Hf2Si3 in Pmmn by r²SCAN -> density 8.89 g/cc, atomization energy per atom 6.02 eV per atom, DOS at E_F 0.311 per eV per atom
BaNiTiO4 in P-1 by r2SCAN+U -> calculated E_gap 1.4 eV
Ag2AlBO4 in P2_1/c by r²SCAN -> volume 11 Å³ per atom
YIn4N5 in P6_3mc by r²SCAN -> density 6.60 g/cc, energy above the convex hull of competing phases 57 meV/atom, atomization energy per atom 4.18 eV per atom
V6Mo13N20 in P-31m by r²SCAN -> volume 10 Å³ per atom
FeGa in P4/mmm by r²SCAN -> spin-spiral energy gain over the lowest collinear state 0.0 meV per magnetic atom, spin-spiral twist rate q 0 ° per nm, angular deviation δθ from collinearity for the nearest twisted spin pair in the magnetic spiral 0.00 deg, share of the cost of twisting the spins removed by exchange frustration 55 %
Mn4AlSnGe in P4/nmm by r²SCAN -> volume 16 Å³ per atom
La3Si3Sb in C2/m by r²SCAN -> enthalpy of formation -0.9 eV per atom
CoBrCl in I2_12_12_1 by r2SCAN+U -> magnetization M 0.0 μ_B/atom
Ge5RuO12 in Cmmm by r²SCAN -> magnetization M 0.0 μ_B/atom
NaMn3O6 in Cmcm by r2SCAN+U+rVV10 -> largest atomic magnetic moment 3.35 μ_B, magnetic polarization J 0.00 T, energetic preference for ferromagnetism over the lowest-lying alternative ordering -10 meV per magnetic atom
CaAl2TaS6 in P-1 by r2SCAN+rVV10 -> enthalpy of formation -1.4 eV per atom